Computed values

ωB97X-D3(BJ) run on gaseous GaMe(O2CH)⁻, singlet, anion of: (formato)(methyl)gallium finished: Ga Hirshfeld charge = -0.06 e, q_Hirshfeld(CH₃) = -0.36 e, Hirshfeld charge on the formato ligand = -0.58 e
ωB97X-D3(BJ) run on gaseous GaMe2(OSiH3)⁺, doublet, cation of: dimethyl(siloxo)gallium finished: Ga Hirshfeld charge = 0.76 e, lowest Hirshfeld charge on a single methyl ligand = 0.09 e, q_max (Hirshfeld, single CH3 ligand) = 0.28 e, Hirshfeld charge on the siloxo ligand = -0.12 e, Hirshfeld spin density on Ga = 0.12, min. Hirshfeld spin on one Me ligand = 0.12
ωB97X-D3(BJ) run on gaseous GaH(NMe2)⁺, singlet, cation of: (dimethylamido)hydridogallium finished: Ga Hirshfeld charge = 0.86 e, Hirshfeld charge on the terminal H atom bonded to the central Ga = 0.01 e, dimethylamido ligand charge (Hirshfeld) = 0.12 e
ωB97X-D3(BJ) run on gaseous GaMe2(OSiMe3)⁻, doublet, anion of: dimethyl(trimethylsiloxo)gallium finished: Ga Hirshfeld charge = 0.15 e, lowest Hirshfeld charge on a single methyl ligand = -0.32 e, q_max (Hirshfeld, single CH3 ligand) = -0.31 e, Hirshfeld charge on the trimethylsiloxo ligand = -0.53 e, Hirshfeld spin density on Ga = 0.70, Hirshfeld spin population ρ_spin of each coordinated methyl group = 0.1
ωB97X-D3(BJ) run on gaseous GaH2F⁺, doublet, rearranged, cation of: fluorodihydridogallium finished: Ga Hirshfeld charge = 0.76 e, Hirshfeld q_min(H) = 0.02 e, maximum Hirshfeld partial charge among the H atoms = 0.30 e, F Hirshfeld charge = -0.08 e, Hirshfeld spin density on Ga = 0.69, minimum Hirshfeld spin population on any H atom = 0.00
ωB97X-D3(BJ) run on gaseous Ga(allyl)Me2⁻, doublet, anion of: (allyl)dimethylgallium finished: Ga Hirshfeld charge = 0.07 e, sum of Hirshfeld atomic charges over the allyl ligand = -0.42 e, Hirshfeld charge per methyl ligand = -0.33 e, Hirshfeld spin density on Ga = 0.71, Hirshfeld spin population on the allyl ligand = 0.11, Hirshfeld spin population ρ_spin of each coordinated methyl group = 0.09
ωB97X-D3(BJ) run on gaseous Ga(CF3)3, name: tris(trifluoromethyl)gallium finished: Ga Hirshfeld charge = 0.52 e, Hirshfeld charge on each trifluoromethyl ligand = -0.17 e
ωB97X-D3(BJ) run on gaseous GaH⁺, doublet, cation of: gallium monohydride finished: Ga Hirshfeld charge = 0.94 e, H Hirshfeld charge = 0.06 e, Hirshfeld spin density on Ga = 0.66, Hirshfeld spin density on H = 0.34
ωB97X-D3(BJ) run on gaseous GaF2Br⁺, doublet, cation of: bromodifluorogallium finished: Ga Hirshfeld charge = 0.91 e, Hirshfeld net atomic charge on each fluorine = -0.20 e, Br Hirshfeld charge = 0.50 e, Hirshfeld spin density on Ga = 0.02, Hirshfeld spin population on each F atom = 0.00, Hirshfeld spin density on Br = 0.97
ωB97X-D3(BJ) run on gaseous Ga(CH2Ph)Cl2⁻, doublet, anion of: (benzyl)dichlorogallium finished: Ga Hirshfeld charge = 0.16 e, Hirshfeld charge on the benzyl ligand = -0.37 e, Hirshfeld q_min(Cl) = -0.40 e, maximum Hirshfeld partial charge among the Cl atoms = -0.38 e, Hirshfeld spin density on Ga = 0.68, Hirshfeld spin population on the benzyl ligand = 0.15
ωB97X-D3(BJ) run on gaseous Ga(CF3), name: (trifluoromethyl)gallium finished: Ga Hirshfeld charge = 0.34 e, CF3 Hirshfeld charge = -0.34 e
ωB97X-D3(BJ) run on gaseous GaCl(PH3)⁻, doublet, anion of: chloro(phosphine)gallium finished: Ga Hirshfeld charge = -0.45 e, Cl Hirshfeld charge = -0.48 e, phosphine Hirshfeld charge = -0.07 e, Hirshfeld spin density on Ga = 0.85, Hirshfeld spin density on Cl = 0.05, spin population on the PH3 fragment from Hirshfeld analysis = 0.10
ωB97X-D3(BJ) run on gaseous GaMe3(NHMe2)⁺, doublet, cation of: (dimethylamine)trimethylgallium finished: Ga Hirshfeld charge = 0.51 e, lowest Hirshfeld charge on a single methyl ligand = -0.08 e, q_max (Hirshfeld, single CH3 ligand) = 0.21 e, Hirshfeld charge on the dimethylamine ligand = 0.43 e, Hirshfeld spin density on Ga = 0.13, min. Hirshfeld spin on one Me ligand = 0.05
ωB97X-D3(BJ) run on gaseous GaH2(OiPr)⁺, doublet, cation of: dihydrido(isopropoxo)gallium finished: Ga Hirshfeld charge = 0.65 e, Hirshfeld charge per terminal H on the central Ga atom = -0.05 e, total Hirshfeld charge of the OCH(CH₃)₂ fragment = 0.45 e, Hirshfeld spin density on Ga = 0.01, Hirshfeld spin density on each terminal H of the central Ga atom = 0.01, OiPr spin population (Hirshfeld) = 0.96
ωB97X-D3(BJ) run on gaseous GaEt⁺, doublet, cation of: ethylgallium finished: Ga Hirshfeld charge = 0.74 e, ethyl group Hirshfeld charge q(Et) = 0.26 e, Hirshfeld spin density on Ga = 0.42, Hirshfeld spin density on the ethyl group = 0.58
ωB97X-D3(BJ) run on gaseous GaH3(NMe3), name: trihydrido(trimethylamine)gallium finished: Ga Hirshfeld charge = 0.19 e, Hirshfeld charge per terminal H on the central Ga atom = -0.16 e, Hirshfeld charge on the trimethylamine ligand = 0.30 e
ωB97X-D3(BJ) run on gaseous GaF2(OH)⁺, doublet, cation of: difluoro(hydroxo)gallium finished: Ga Hirshfeld charge = 1.02 e, Hirshfeld net atomic charge on each fluorine = -0.19 e, q_Hirshfeld(OH) = 0.36 e, Hirshfeld spin density on Ga = 0.02, Hirshfeld spin population on each F atom = 0.01, OH ligand Hirshfeld spin population = 0.97
ωB97X-D3(BJ) run on gaseous GaMe2(SiCl3), name: dimethyl(trichlorosilyl)gallium finished: Ga Hirshfeld charge = 0.44 e, Hirshfeld charge per methyl ligand = -0.13 e, Hirshfeld charge on the trichlorosilyl ligand = -0.18 e
ωB97X-D3(BJ) run on gaseous GaCl2(SMe)⁺, doublet, cation of: dichloro(methanethiolato)gallium finished: Ga Hirshfeld charge = 0.60 e, Hirshfeld net atomic charge on each chlorine = -0.07 e, Hirshfeld charge on the methanethiolato ligand = 0.54 e, Hirshfeld spin density on Ga = 0.04, Hirshfeld spin population on each Cl atom = 0.00, Hirshfeld spin population on the methanethiolato ligand = 0.96
ωB97X-D3(BJ) run on gaseous GaMe2(iBu)⁻, doublet, anion of: isobutyldimethylgallium (remark: the ion is at best metastable) finished: Ga Hirshfeld charge = 0.04 e, Hirshfeld charge per methyl ligand = -0.33 e, Hirshfeld charge on the isobutyl ligand = -0.36 e, Hirshfeld spin density on Ga = 0.73, Hirshfeld spin population ρ_spin of each coordinated methyl group = 0.08, Hirshfeld spin population on the isobutyl ligand = 0.09
ωB97X-D3(BJ) run on gaseous Ga(NMe2)3⁺, doublet, cation of: tris(dimethylamido)gallium finished: Ga Hirshfeld charge = 0.61 e, lowest Hirshfeld charge on a single dimethylamido ligand = -0.04 e, maximum dimethylamido ligand charge (Hirshfeld) = 0.46 e, Hirshfeld spin density on Ga = 0.02, lowest Hirshfeld spin population (Nα − Nβ) of one dimethylamido ligand = 0.01, maximum integrated Hirshfeld spin density on one dimethylamino group = 0.95
ωB97X-D3(BJ) run on gaseous GaH3(PMe3), name: trihydrido(trimethylphosphine)gallium finished: Ga Hirshfeld charge = 0.11 e, Hirshfeld charge per terminal H on the central Ga atom = -0.16 e, Hirshfeld charge on the trimethylphosphine ligand = 0.37 e
ωB97X-D3(BJ) run on gaseous Ga(SH)3, name: tris(sulfanyl)gallium finished: Ga Hirshfeld charge = 0.38 e, q_Hirshfeld per SH ligand = -0.13 e
ωB97X-D3(BJ) run on gaseous GaMe3(PH3)⁻, doublet, anion of: trimethyl(phosphine)gallium (remark: the ion is at best metastable) finished: Ga Hirshfeld charge = 0.30 e, Hirshfeld charge per methyl ligand = -0.31 e, phosphine Hirshfeld charge = -0.37 e, Hirshfeld spin density on Ga = 0.20, Hirshfeld spin population ρ_spin of each coordinated methyl group = 0.05, spin population on the PH3 fragment from Hirshfeld analysis = 0.70